{"formula": "a shorted capacitor of polar (Pca21) Hf0.5Zr0.5O2 (111) between Ru(0001) electrodes", "case": "6 cation planes thick, ordered alloy, hcp Ru strained to fit the film, abrupt single-domain model, polarization counted from cubic fluorite, with Mo in place of all the outermost cations and 1 O added for each outermost cation at its top interface", "xc": "r2SCAN+rVV10", "remark": "not checked against measurements", "excess energy of the P↑ state over the P↓ state [J m⁻²]": -0.77, "bias VTE on the top electrode for degenerate ±P states (linear approximation) [V]": 1.13}
{"formula": "(111)-oriented polar orthorhombic ZrO2 (space group Pca2_1) between short-circuited (0001)-oriented ruthenium electrodes", "case": "6 cation planes thick, hcp Ru strained to fit the film, abrupt single-domain model, polarization counted from cubic fluorite, with 1/2 O removed and 1/2 F added for each outermost cation at its top interface, at the top electrode", "xc": "TASK on r2SCAN+rVV10 geometries", "remark": "the same calculation in r2SCAN+rVV10 missed its lab check; includes any change in the interface's bonding", "Φn(P away from electrode) − Φn(P toward electrode) [eV]": -0.36}
{"formula": "tetragonal ordered Mg0.5Zn0.5Se", "sg": "P-4m2, no. 115", "case": "Ag interstitial, alloy with ordered site occupancies", "xc": "DFT-HSE06", "nearest-neighbour Ag–Se distance, charge state +1 [Å]": 2.63}
{"formula": "surface-hydroxylated m-HfO2(-111) (2.3 OH_t and 2.3 OH_br per nm²)", "case": "surface O atom (bonded to H, and to C of the adsorbate; 2.2 Å above the adsorbate-free surface's top heavy atom) beside reacted COS (turned into CHO2S (with OH from the slab, on Hf)), at a coverage of 0.76/nm²", "xc": "r2SCAN+rVV10", "remark": "other products may be lower", "length of the O–H bond [Å]": 0.97, "interatomic distance of the O-C bond (substrate to adsorbate) [Å]": 1.33}
{"formula": "corundum (Al2O3)", "case": "La-Mg pair (La_Al–Mg_Al), charge 0, spin 1/2, about C1 symmetry, nucleus: O with 4 Al at 1.85 to 1.98 Å, 2.58 Å from the atom with the most spin", "xc": "PBEsol on HSE06 geometries", "isotropic hyperfine parameter a for ¹⁷O [MHz]": -1.97, "anisotropic part b of the ¹⁷O hyperfine interaction (A∥ = a_iso + 2b) [MHz]": -5.28, "¹⁷O quadrupole coupling constant [MHz]": 2.07, "net unpaired spin inside the atomic Voronoi polyhedron [electrons]": 0.031}
{"formula": "rutile GeO2", "sg": "P4_2/mnm, no. 136", "case": "Sb-vacancy pair (Sb_Ge–v_Ge), charge -2, spin 1/2, about C1 symmetry, nucleus: O with 3 Ge at 1.86 to 1.92 Å, 2.56 Å from the atom with the most spin", "xc": "r2SCAN on HSE06 geometries", "remark": "in a test radical the isotropic part was over 25% off the all-electron value", "isotropic hyperfine parameter a for ¹⁷O [MHz]": -3.94, "anisotropic part b of the ¹⁷O hyperfine interaction (A∥ = a_iso + 2b) [MHz]": -5.09}
{"formula": "the gas-phase ligand exchange Cu(P(CH3)3)(acac) + Al(CH3)3 → Cu(P(CH3)3)(CH3) + Al(acac)(CH3)2", "case": "acac: acetylacetonate", "xc": "transition-state theory with Eckart tunneling on PW6B95-D3(BJ)//ωB97X-D3(BJ)", "remark": "not checked against measurements; a far lower saddle may exist; overstated, as the saddle lies below the reactants", "log10 k_HPL at 100 °C (k in cm³/molecule/s)": -11.4, "log10 k_HPL at 200 °C (k in cm³/molecule/s)": -12.5, "log10 k_HPL at 300 °C (k in cm³/molecule/s)": -13.2, "log10 k_HPL at 400 °C (k in cm³/molecule/s)": -13.6}
{"formula": "reaction N2H4* → 2 NH2* on Rh(211) precovered with 1.7 (MeCp) per nm²", "case": "lateral cell area: 1.78 nm²", "xc": "harmonic transition-state theory on RPBE//rev-vdW-DF2", "remark": "the layer has a lower arrangement that the search missed", "log₁₀ of the forward rate constant kf (s⁻¹) at 200 °C": 7.4, "log₁₀ of the forward rate constant kf (s⁻¹) at 300 °C": 8.4, "log₁₀ of the forward rate constant kf (s⁻¹) at 400 °C": 9.1, "log10 of the reverse rate constant in s⁻¹ at 300 °C, per site at unit coverages": -12.1}
{"formula": "NH3* + Cl* → NH2* + HCl* on Mo(321) (7.2 Cl/nm² precoverage)", "case": "lateral cell area: 1.11 nm²", "xc": "optB88-vdW//rev-vdW-DF2", "remark": "not checked against measurements", "ΔE of reaction with adsorbates at infinite separation [eV]": 1.31}
{"formula": "Si(100)-(2×1):F with one F per dimer atom", "case": "etch step F2(g) → F (on a further Si) + F (on the site's own Si), with the surface's Si-Si (the named bond) parted (the first reaction of F2 near the Si-Si back bond of (*O)(*Si)(*SiF)SiF; O inserted in one of its back bonds), 1.18 nm² slab model", "xc": "RPBE//r2SCAN+rVV10", "remark": "not checked against measurements", "adsorption energy E_ads before reaction (negative = exothermic) [eV]": 0.18, "energy change on forming the product from the separated reactants [eV]": -5.52}
{"formula": "HfN", "sg": "Fm-3m", "case": "La on Hf's site, rich limits set by the pure elements or spontaneous vacancies, ignoring other compounds", "xc": "RPBE on r2SCAN geometries", "remark": "not checked against measurements", "solution energy of La under Hf-rich conditions, relative to bulk La [eV]": 1.37, "solution energy of La under N-rich conditions, relative to bulk La [eV]": 0.60}
{"formula": "Co solute at the fcc Ir Σ3 (112)[1-10] STGB", "case": "substitutional at Ir site, 2.76 solute atoms/nm²", "xc": "PBEsol + Landauer transport", "remark": "the same calculation in r2SCAN missed its lab check on pure metals' clean boundaries; the functionals differ widely on the added resistance; what a magnetic solute adds depends strongly on the functional; the functionals differ on the solute's moment; may not be converged", "specific resistance, ↑ spin channel only [fΩ m²]": 1.33, "specific resistance of the spin-down channel [fΩ m²]": 1.18}
{"formula": "α-cristobalite SiO2(101) with 4.9 single silanols per nm²", "case": "band of the O-H stretch of weakly hydrogen-bonded OH bonded to Si (the lower in wavenumber of 2 such; 2 modes per cell) at the reacting site before the step O-H* + HfCl4 → O-HfCl3* + HCl, 1.6 nm² cell", "xc": "r2SCAN+rVV10", "avg. bond length (stretching bonds) [Å]": 0.968, "Cartesian IFC between the bonded atoms in the bond direction [eV/Å²]": 47.1, "H-bond length d(H···O) [Å]": 2.30}
{"formula": "β-Si3N4(0001) with 6.0 NH2 and 6.0 NH per nm²", "case": "etch step (*N)2(*NH)Ge(NH2) + HF(g) + H2O(g) → (*N)2(*NH)GeF + H2O(g) + NH3(g) (HF replacing NH2, with H2O as the proton's relay; Ge in place of the reacting Si atom), 1.50 nm² cell", "xc": "HSE06-D3(BJ)//r2SCAN+rVV10 with a CCSD(T) cluster correction", "remark": "r2SCAN+rVV10 missed its lab check on barriers", "activation barrier relative to the adsorbed reactants [eV]": 1.12}
{"formula": "hexagonal La2O3", "case": "F-Sr pair (F_O–Sr_La), q = +1, S = 1/2, 6-fold coordinated O site with a mean La–O distance of 2.73 Å, approximate C1 symmetry", "xc": "DFT-HSE06", "remark": "a lower, rearranged state exists", "integrated spin density summed over all F sites [electrons]": 0.00, "integrated spin density summed over all La sites [electrons]": -0.01, "integrated spin density summed over all O sites [electrons]": 1.01, "integrated spin density summed over all Sr sites [electrons]": 0.00}
{"formula": "Ag on Ni's site in amorphous Ni50Zr50", "case": "mean over sites", "xc": "PBEsol on r2SCAN geometries", "remark": "the same calculation in r2SCAN missed its lab check; a learned potential made the glass; only 1 site gave a value; sites were chosen for an easy hop of the host's atom", "Q − Q_self for the vacancy hop, with Ni as the self-diffusing atom (barrier difference less binding) [eV]": -0.15}
{"formula": "rutile TiO2", "case": "Au substitutional on Ti, charge -3, atom: O with 2 Ti at 1.86 Å and 1 Au at 2.09 Å, 2.1 Å from the defect", "xc": "DFT-r2SCAN", "ground-state Bader charge of O [e]": -1.06, "Δq_Bader(O) relative to the pristine bulk [e]": 0.11}
{"formula": "bare copper (111) substrate", "case": "band of the rock of CH3 bonded to C (mixed with the C-C stretch of CH3 bonded to C; one mode per cell) at the reacting site after the step EtSH → SEt* + H* (EtSH dissociates at a bond to H), A_cell = 0.9 nm²", "xc": "r2SCAN+rVV10", "remark": "not checked against measurements; the product may have lower forms", "IIR per cell (E ⊥ surface) [km/mol]": 2.5}
{"formula": "non-crystalline In–Ga–Zn oxide with [In]:[Ga]:[Zn] = 4:1:1", "case": "In atom (bonded to 5 O; 2.69 Å from the defect) at interstitial H (charge -1; as a hydroxyl; nearest metals In at 2.6 Å, In at 2.7 Å, In at 2.8 Å, Zn at 3.2 Å and In at 3.2 Å)", "xc": "LAK on r2SCAN geometries", "remark": "such values missed their lab check, which had only other elements; a learned potential made the glass; it may ionize in a larger cell; metals trap two of the electrons, and in HSE06 such forms are almost never as stable as charge +1", "¹¹⁵In NQCC (C_Q) [MHz]": 189}
{"formula": "amorphous In-Ga-Zn oxide (In:Ga:Zn = 2:3:1)", "case": "O atom (neighbours Ga at 1.89 Å (which has 3 O), Ga at 1.98 Å (5 O), Zn at 2.04 Å (4 O), Zn at 2.24 Å (5 O); 3.48 Å from the defect) at an O vacancy holding one H (charge 0; as H on metal; the missing O was bonded to 2 In, 1 Ga and 1 Zn; nearest metals In at 2.0 Å, Zn at 2.2 Å, Ga at 2.4 Å, In at 2.9 Å and Ga at 3.5 Å)", "xc": "HSE06 on r2SCAN geometries", "remark": "a learned potential made the glass; it may ionize in a larger cell; this form is never the stable one in HSE06", "s contribution to the local spin moment in the PAW sphere [electrons]": 0.008, "p-orbital spin population in the atom's PAW sphere [electrons]": 0.099}
{"formula": "monoclinic Ga2O3", "case": "Ca-Cl pair (Ca_Ga–Cl_O), charge +1, spin 1/2, on the O site with 3 Ga at a mean 1.91 Å and the Ga site with 6 O at a mean 2.00 Å, about C1 symmetry, nucleus: O with 3 Ga at 1.83 to 1.95 Å, 2.97 Å from the atom with the most spin", "xc": "DFT-HSE06", "p-orbital spin population in the atom's PAW sphere [electrons]": 0.023}
{"formula": "H-terminated Ge(001)-(2×1)", "case": "reaction CH3(g) + H* → CH4(g) (abstraction by a radical) at a surface Sn atom next to Ge, lateral cell area of 2.56 nm²", "xc": "r2SCAN+rVV10", "remark": "not checked against measurements", "energy change on going from the separated reactants to the separated products [eV]": -1.84, "reaction energy from separated reactants to adsorbed products, before desorption [eV]": -1.98, "desorption energy of the volatile product [eV]": 0.14}
{"formula": "hexagonal TaN", "sg": "P-62m, no. 189", "case": "C bound to the N vacancy, C coordinated by 5 Ta, vacancy formation energy included, referenced to diamond and elemental N", "xc": "r2SCAN+rVV10 on rescaled r2SCAN geometries", "remark": "not checked against measurements", "solution energy without ZPE correction [eV]": 1.41}
{"formula": "cubic Sc2O3", "sg": "Ia-3", "case": "vacancy of O, net spin 1 μB at charge +1 and 0 μB at charge 0", "xc": "DFT-HSE06", "remark": "such values missed their lab check", "lattice relaxation energy in charge state +1, starting from the relaxed structure of charge state 0 [eV]": 0.89, "Huang–Rhys factor S for relaxation in charge state +1 from the geometry of charge state 0": 16, "ħω_eff, charge state q = +1, along the +1/0 configuration coordinate [meV]": 48, "lattice relaxation energy in charge state 0, starting from the relaxed structure of charge state +1 [eV]": 0.85, "Huang–Rhys factor S for relaxation in charge state 0 from the geometry of charge state +1": 15, "ħω_eff, charge state q = 0, along the +1/0 configuration coordinate [meV]": 47}
{"formula": "a Ga vacancy with added 2 H near the interface of Al2O3 on As-terminated In0.5Ga0.5As(001)", "case": "5.4 Å into the In0.5Ga0.5As from interface 1, the upper As-terminated (001) face of In0.5Ga0.5As against Al2O3", "xc": "DFT-HSE06", "remark": "one site in one model; this method missed its lab check", "Fermi level position above the In0.5Ga0.5As VBM where the stable charge state changes between +1 and -1 [eV]": 0.03}
{"formula": "baddeleyite (ZrO2)", "case": "Sc-vacancy pair (Sc_Zr–v_O), charge +2, spin 1/2, on the O site with 3 Zr at a mean 2.09 Å, about C1 symmetry, nucleus: Zr with 7 O at 2.05 to 2.36 Å, 2.36 Å from the atom with the most spin", "xc": "DD-PBE0 on HSE06 geometries", "⁹¹Zr quadrupole coupling constant CQ [MHz]": -37.9, "net unpaired spin inside the atomic Voronoi polyhedron [electrons]": -0.009}
{"formula": "clean GaN(10-10)", "case": "band of the Ga-N stretch of N bonded to three Ga and Hf (mixed with the symmetric Hf-N stretch of N bonded to three Ga and Hf; the higher in wavenumber of 2 such; one mode per cell) at the reacting site after the step HfCl4 → HfCl3* + Cl*, A_cell = 1.0 nm²", "xc": "DFT-PBEsol", "remark": "not checked against measurements; the product may have lower forms", "IIR per cell (E ⊥ surface) [km/mol]": 28}
{"formula": "4H-SiC", "sg": "P6_3mc, no. 186", "case": "Hg substitutional on Si, 4H polytype, charge +1, spin 3/2, on the hexagonal site of Si, about C3v symmetry, nucleus: C with 3 Si at 1.86 Å and 1 Hg at 2.19 Å, with the most spin, mean of 4 alike", "xc": "r2SCAN on HSE06 geometries", "net unpaired spin inside the atomic Voronoi polyhedron [electrons]": 0.420}
{"formula": "Ti substituting for Si at the Σ9 (221)[1-10] symmetric tilt grain boundary in fluorite CoSi2", "case": "one solute atom per 1.27 nm²", "xc": "RPBE", "remark": "not checked against measurements", "change in ideal work of separation per segregant atom, Rice-Wang thermodynamic model, segregant remaining at its as-fractured site (negative if embrittling) [eV]": 1.38}
{"formula": "amorphous In-Ga mixed oxide with a molar In-to-Ga ratio of 1:5", "case": "O atom (bonded to 3 Ga; 2.73 Å from the defect) at an O vacancy (charge 0; the missing O was bonded to 3 Ga; nearest metals Ga at 1.5 Å, Ga at 1.5 Å, Ga at 3.4 Å, Ga at 3.7 Å and Ga at 3.7 Å)", "xc": "DFT-r2SCAN", "remark": "not checked against measurements; a learned potential made the glass; includes a lasting rearrangement of the glass; with the core hole its sign may differ", "ΔEB(O 1s, initial state) with respect to the pristine-film O average [eV]": 0.14, "initial-state contribution to the O 1s binding energy shift, referenced to the same atom with no defect present [eV]": -0.37}
{"formula": "one Pt atom on free-standing pristine monolayer 1H-WSe2, at 2% biaxial tension", "xc": "RPBE on r2SCAN+rVV10 geometries", "remark": "the same calculation in r2SCAN+rVV10 missed its lab check; the top is a crossing of two electronic states", "ETS (through-sheet penetration, free atom = 0) [eV]": 0.20}
{"formula": "hexagonal Pd2Si", "sg": "P-62m, no. 189", "case": "Ge diffusion by exchange with a vacancy, substitutional on the Pd site, paired with V_Pd", "xc": "DFT-r2SCAN", "net Bader charge of the Ge atom in the transition state [e]": 0.43, "μ(Ge) at the transition state [μB]": 0, "relaxation volume at the saddle point [Å³]": 8.7, "nearest germanium-palladium distance at the transition state [Å]": 2.35, "nearest germanium-silicon distance at the transition state [Å]": 2.73}